Formula & Symmetry & Case & Theory & Remark & Result \\
\hline
[Bi(C$_6$H$_4$O$_2$)(H$_2$O)$_3$]⁺(aq) = [Bi(C$_6$H$_4$O$_2$)(OH)(H$_2$O)$_2$](aq) + H⁺(aq) & - & ligand, in any protonation state: catecholate & PBE0-D3(BJ)/SMD//B3LYP-D4 with 12 explicit outer waters & the same calculation in ωB97M-V/SMD missed its lab check; the method's mean absolute error on like measurements is 2.2 log units & acid dissociation constant (pKa) at 25 °C 2.7 \\
CHC(CH)N on the Co/Si-terminated (110) surface of CoSi$_2$ & - & - & optB88-vdW//rev-vdW-DF2 & the same calculation in rev-vdW-DF2 missed its lab check & ΔE$_f$ (vs. CH$_4$(g), NH$_3$(g), H$_2$(g)) 3.07 eV \\
cubic CdTe & - & Ta$_{\mathrm{Cd}}$, μ$_{tot}$(q = +2) = 1 μB, μ$_{tot}$(q = +1) = 2 μB & DD-r2SCAN & such values missed their lab check & emission bandwidth at 0 K for electron capture by a center of charge +2 0.15 eV; emission linewidth at 0 K for hole capture by the +1 charge state 0.14 eV \\
gas-phase dissociative ionization e⁻ + Zr(SiMe3)(OMe)3 → Zr(SiMe3)(OMe)2⁺ (rearranged) + OCH3 + 2 e⁻ & - & - & ωB97M-V//ωB97X-D3(BJ) & not checked against measurements & E$_{th}$ (thermochemical, 0 K) 10.47 eV \\
slab of Si(110) whose top-layer atoms are each capped with one H & - & etch step (*Si)(*SiH)2SiF + HF(g) + H2O(g) → (*Si)(*SiH)SiF2 + *SiH2 + H2O(g) (HF breaking the Si-Si chain bond, with H2O as the proton's relay), simulation cell of 1.25 nm² & HSE06-D3(BJ)//r2SCAN+rVV10 with a CCSD(T) cluster correction & r2SCAN+rVV10 missed its lab check on barriers; a lower path may exist & E$_a$ (from the adsorbed state) 2.27 eV; relative TS energy (separated reactants = 0) 1.57 eV; transition-state energy relative to the adsorbed products 2.09 eV \\
H-precovered Ru(0001) (10.1 H per nm²) with adsorbed RuH$_2$(PF$_3$)$_4$ & - & in-plane cell area 1.59 nm² & RPBE//rev-vdW-DF2 & the same calculation in rev-vdW-DF2 missed its lab check on clean surfaces; an adsorbed state may be short-lived; it may split as it lands; the search may have missed a lower arrangement of the layer & surface binding energy of the adsorbate, E$_b$ (negative if bound) 0.32 eV \\
amorphous HfO2 with 6.7 OH per nm² & - & C atom (bonded to 3 H and C; one of 2 alike) of intact adsorbed SiH3(NEt2), coverage 0.84 per nm² & PBEsol ΔSCF on r2SCAN+rVV10 geometries & not checked against measurements; one small patch, and a learned potential made the glass & core-level C 1s binding-energy shift (relative to C bonded to 3 H and C in gaseous SiH3(NEt2)) -1.14 eV \\
CHOH adsorbed on Ir(211) precovered with 9.1 CO per nm² & - & 1.09 nm² cell & r2SCAN+rVV10//rev-vdW-DF2 & the same calculation in rev-vdW-DF2 missed its lab check on clean surfaces & ΔE$_f$ (vs. CH$_4$(g), H$_2$O(g), H$_2$(g)) 1.34 eV; ΔE$_{ads}$ relative to the clean surface (positive = weaker adsorption) 0.87 eV \\
zinc-blende GaAs & - & (V$_{\mathrm{As}}$ + O$_{\mathrm{As}}$) complex, μ$_{tot}$(q = 0) = 0 μB, μ$_{tot}$(q = -1) = 1 μB & HISS & one charge is never the lowest (negative U); the same atoms are lower as another defect; such values missed their lab check & lattice relaxation energy in charge state 0, starting from the relaxed structure of charge state -1 0.41 eV; Huang–Rhys factor for lattice relaxation after the charge-state change -1 → 0, evaluated in charge state 0 31; 1D effective phonon energy ħΩ, charge 0, 0/-1 CCD 13 meV; lattice relaxation energy in charge state -1, starting from the relaxed structure of charge state 0 0.39 eV; Huang–Rhys factor for lattice relaxation after the charge-state change 0 → -1, evaluated in charge state -1 27; 1D effective phonon energy ħΩ, charge -1, 0/-1 CCD 14 meV \\
wurtzite GaN & #186 & (Mg$_{\mathrm{Ga}}$ + Be$_{\mathrm{Ga}}$) complex, charge -1, spin 1/2, about C1 symmetry, nucleus: Ga with 4 N at 1.94 to 1.96 Å, 3.44 Å from the atom with the most spin & HSE & the isotropic part lacks core polarization & Fermi contact term for ⁶⁹Ga -16.1 MHz; Ga-69 dipolar hyperfine constant A$_{dip}$ (A∥ = A$_{iso}$ + 2A_dip) 0.50 MHz \\
oxygen vacancy in 10:1:1 amorphous In-Ga-Zn oxide (In:Ga:Zn cation ratio) & - & mean of 4 O sites, each with 2 In + 1 Zn nearest neighbours & HSE & a learned potential made the glass; not checked against measurements & lowest single-hop vacancy migration barrier, charge +2 0.47 eV \\
m-ZrO$_2$ & - & (Ta$_{\mathrm{Zr}}$ + Cl$_{\mathrm{O}}$) complex, charge +1, spin 1/2, on the O site with 3 Zr at a mean 2.09 Å, about C1 symmetry, nucleus: Zr with 7 O at 2.04 to 2.32 Å, 4.0 Å from the atom with the most spin & HSE & - & Voronoi atomic spin population ρ 0.017 electrons; s-projected spin magnetization within the atom's PAW sphere 0.001 electrons; d-orbital spin population in the atom's PAW sphere 0.012 electrons \\
pristine W(110) & - & Cl atom (bonded to Ta, and to W of the surface; one of 2 alike) of intact adsorbed TaCl5, θ = 0.88 nm⁻² & PBEsol ΔSCF on r2SCAN+rVV10 geometries & not checked against measurements; partly dissociated, with a bond stretched by over 18%; at best metastable, as a reacted form is lower & ΔE$_B$(Cl 2p3/2) + Φ(adsorbate-free surface), relative to the average over 5 Cl bonded to Ta in gaseous TaCl$_5$ -1.77 eV \\
clean anatase TiO$_2$(001) & - & etch step CH2F2(g) → CH2 (on 2 O) + 2 F (each on 1 Ti), with the surface's Ti-O and Ti-O parted (CH2F2 breaking its C-F bond), surface area of 1.28 nm² per cell & r2SCAN+rVV10 & not checked against measurements; the surface is metastable, as it has a lower form & E$_a$ from the adsorbed state 0.70 eV; transition-state energy vs. reactants at infinite separation -0.02 eV; E$_a$,rev 4.42 eV; overall activation barrier (maximum energy increase from any state to a subsequent one) 0.70 eV \\
shorted capacitor of wurtzite Al0.67Sc0.33N (0001) on Mo(110) and under Ti-ended TiN(111) & - & 8 cation planes thick, ordered alloy with zigzag chains of the rarer cation, bcc Mo and rock-salt TiN strained to fit the film, abrupt single-domain model, polarized toward the top interface & r2SCAN+rVV10 & not checked against measurements & bulk ⟨Δz⟩ (mean out-of-plane polar cation–anion offset) 0.50 angstrom \\
α-quartz SiO$_2$ & - & (Li$_{\mathrm{i}}$ + Mg$_{\mathrm{Si}}$) complex, spin magnetic moments of 1 and 2 μB in charge states +2 and +1, respectively, metastable in charge state +1 & HSE & it has rearranged away from the named sites; the same atoms are lower as another defect; a lower electronic state was found; one vibration describes it poorly; such barriers missed their lab check, and real ones can be far lower & classical barrier for hole capture at charge state +1 (configuration-coordinate diagram) 0.40 eV \\
non-crystalline ZrO$_2$ layer over a non-crystalline Al$_2$O$_3$ underlayer & - & Zr atom (bonded to 5 O at 2.00 to 2.13 Å; 2.4 Å from the defect's centre; 0.4 Å into the amorphous ZrO2 from the interface) at an O vacancy (charge 0; 2.0 Å into the amorphous Al2O3 from the interface) in a stack & PBEsol ΔSCF on HSE06 geometries & atoms' shifts narrowly missed their lab check; one small model of the interface & Zr 3d core-level shift relative to the same atom in the defect-free structure -0.37 eV; Zr 3d core-level shift in the initial-state approximation, with respect to the same atom in the absence of the defect -0.14 eV; screening part of the defect-induced Zr 3d core-level shift (same atom, with vs. without the defect) -0.23 eV \\
first transition state in the aqueous cleavage of the Si-Sb bond of Si(OH)3-SbH2 (a cluster model of antimony-doped silicon) by HF2⁻ & - & 3 further explicit waters, etchant at 1 mol/L, associative path; at this point: Si-F forms & B3LYP-D4/C-PCM & - & r(Si–Sb_leaving) 2.590 angstrom; magnitude of the imaginary vibrational frequency 142 cm⁻¹; internuclear distance of the nascent Si–F bond 2.296 angstrom; forming bond–leaving group bond angle 78 ° \\
Zn_6 cluster adsorbed on Cu(111) & - & lowest-lying isomer found, unreacted with the support & GGA-PBEsol & the same calculation in r2SCAN+rVV10 missed its lab check; a larger cell may hold a lower, longer shape & energy released per atom when isolated adatoms aggregate into the cluster (positive if exothermic) 0.17 eV; E_(N−1) + E$_1$ − E$_N$ (adsorbed clusters and isolated adatom) 0.37 eV; ΔE per atom relative to bulk metal 0.00 eV; binding energy per atom relative to free atoms (positive = bound) 1.58 eV; E_4 + E_2 − E$_N$ (adsorbed clusters, N the total number of atoms) 0.69 eV; E_3 + E_3 − E$_N$ (adsorbed clusters, N the total number of atoms) 0.43 eV \\
alpha-Al$_2$O$_3$ & - & (H$_{\mathrm{i}}$ + Mg$_{\mathrm{Al}}$) complex, spin magnetic moments of 1 and 0 μB in charge states -1 and -2, respectively, metastable in charge state -1 & HISS + one-dimensional multiphonon theory with HSE06 coupling & one charge is never the lowest (negative U); the pair isn't bound at some charges; such values missed their lab check badly, and real capture can be far faster & electron capture cross-section σ$_n$ at 300 K via direct multiphonon emission, defect charge q = -1 before capture 1.3e-16 cm² \\
reaction IrCl(CO)3* → IrCl(CO)2* + CO* on Si-terminated IrSi(011) (axes b < a < c) precovered with 7.6 Cl per nm² & - & in-plane cell area 1.57 nm² & harmonic transition-state theory on RPBE//rev-vdW-DF2 & a bond is so stretched that an adsorbate may be little more than its pieces; the layer rearranges into a higher form than its reference, and a lower one may exist; an adsorbed state may be short-lived; it may split as it lands; may be too fast, as any rise to the separated fragments isn't counted; the reactant is unbound in this method, so this means little & log10 k$_{fwd}$ (s⁻¹) at 200 °C 7.3; log10 k$_{fwd}$ (s⁻¹) at 300 °C 8.2; log10 k$_{fwd}$ (s⁻¹) at 400 °C 8.8 \\
O vacancy decorated with 2 H atoms in the interfacial region of HfO$_2$/SiO$_2$ on Si$_{0.75}$Ge$_{0.25}$(001) strained to Si & - & in amorphous SiO$_2$, 1.3 Å from interface 1, where SiO$_2$ meets the top (001) surface of Si$_{0.75}$Ge$_{0.25}$ & HSE & one site in one model; the passivant doesn't stay bonded at the defect; its depth differs with its charge; not checked against measurements & energy released on binding 2 free H atoms at constant charge +1 3.93 eV \\
amorphous Ta2O5 with 4.7 OH per nm² & - & Si atom (in C5H16NSi, which has no bond to the surface; bonded to 3 C and N) of reacted SiMe3(NMe2) (turned into C5H16NSi (with H from the slab, with no bond to the surface)), coverage 0.79 per nm² & HSE06 ΔSCF on r2SCAN+rVV10 geometries & not checked against measurements; one small patch, and a learned potential made the glass; the surface is metastable, as it has a lower form; other products may be lower & Si 2p3/2 core-level shift (CLS) referenced to Si with one N and 3 C neighbors in the free SiMe3(NMe2) molecule 0.66 eV \\
unsupported 8-cation-layer (011) slab cleaved from ferroelectric o-Hf$_{0.5}$Zr$_{0.5}$O$_2$ (Pca21) & - & polar along c, Hf and Zr ordered in alternate layers, after adsorption of 3 HF on each face of the 37 Å² cell & one-shot HSE06 on r2SCAN+rVV10 orbitals and geometries & not checked against measurements; the bare film is only metastable; sensitive to the arrangement of H & shift in bulk-based ionization potential from the bare-slab value (averaged over both surfaces) 1.41 eV \\
Si-O scission by HF(aq) in SiF$_3$-OSn(OH)$_3$ (Sn silicate cluster) & - & with 3 extra explicit water molecules and 1 M etchant, via an associative route & LC-ωPBE-D3(BJ)/SMD//B3LYP-D4 & this method missed its lab check; the metal has fewer neighbors than in many solids, so may react far more easily than its film; the metal may hold too few waters; forms with a further bridge, which can be much lower, were left out & Δ‡G at 25 °C (greatest increase from the reactants or any preceding local minimum) 32.1 kJ mol⁻¹; log10 of the Eyring rate constant per bond (s⁻¹) at 25 °C and 1 M etchant 7.2 \\
4H-SiC & #186 & Rh$_{\mathrm{i}}$, 4H polytype, charge 0, spin 1/2, about C1 symmetry, nucleus: Si with 4 C at 1.85 to 2.03 Å and 1 Rh at 2.26 Å, 1.97 Å from the atom with the most spin & r2SCAN on HSE06 geometries & - & Voronoi atomic spin population ρ 0.002 electrons \\
perovskite BaTiO$_3$ with 1 Al_Ti and 1 Nb_Ti substitutions in 8 formula units & - & stress-free Cm structure, most stable atomic arrangement found & DD-PBE0 on r2SCAN+rVV10 geometries & not checked against measurements & computed band gap 3.37 eV \\
monoclinic ScAl$_7$N$_8$ & #8 & Ar$_{\mathrm{i}}$, atomically ordered alloy & HSE & the carriers may be the host's own; a lower state may be missing; the guest may have taken a host atom's site; a further charge may be stable; this method missed its lab check & highest stable charge state 3 e \\
Si2H6 adsorbed on Si-terminated NiSi2(111) precovered with 15.6 Ni per nm² & - & 1.15 nm² cell & rev-vdW-DF2 & this method missed its lab check on clean surfaces; the surface itself rearranges; an adsorbate has partly split; it binds differently on the clean surface & ΔE$_{ads}$ relative to the clean surface (positive = weaker adsorption) -2.35 eV \\
amorphous Ga-Zn-O with Ga:Zn = 1:2 & - & Ga atom (bonded to 4 O at 1.80 to 1.90 Å) (the lower in coupling of 2 such), defect-free, melt-quenched sample 5 & r²SCAN & such values missed their lab check; a learned potential made the glass & ⁷¹Ga quadrupolar coupling constant C_Q -19.9 MHz; electric field gradient asymmetry parameter 0.78 \\
cubic diamond (C) & - & S$_{\mathrm{C}}$, μ$_{tot}$(q = 0) = 0 μB, μ$_{tot}$(q = -1) = 1 μB & HISS & such values missed their lab check & lattice relaxation energy in charge state 0, starting from the relaxed structure of charge state -1 0.34 eV; Huang–Rhys factor for lattice relaxation after the charge-state change -1 → 0, evaluated in charge state 0 4.4; 1D effective phonon energy ħΩ, charge 0, 0/-1 CCD 78 meV; lattice relaxation energy in charge state -1, starting from the relaxed structure of charge state 0 0.26 eV; Huang–Rhys factor for lattice relaxation after the charge-state change 0 → -1, evaluated in charge state -1 3.9; 1D effective phonon energy ħΩ, charge -1, 0/-1 CCD 66 meV \\
gaseous TaCl5(C2H4) & - & name: pentachloro(ethylene)tantalum & binary-encounter-Bethe (BEB) theory on G0W0 levels//ωB97X-D3(BJ) & not checked against measurements & rate coefficient for ionization by electron impact (Maxwell–Boltzmann distribution, k_BT_e = 2 eV) 5e-16 m³/s; rate coefficient for ionization by electron impact (Maxwell–Boltzmann distribution, k_BT_e = 3 eV) 4.9e-15 m³/s; rate coefficient for ionization by electron impact (Maxwell–Boltzmann distribution, k_BT_e = 5 eV) 3.6e-14 m³/s; rate coefficient for ionization by electron impact (Maxwell–Boltzmann distribution, k_BT_e = 10 eV) 1.9e-13 m³/s \\